Within PBE, Pt₂Ni₂Si₃Ge (space group I4mm) (remark: doubtful: it includes the strain energy of another functional's geometry) is found to have a mixing energy relative to PtNiSi₂ and PtNiGe₂ in the P4mm structure of 8.989 meV per atom.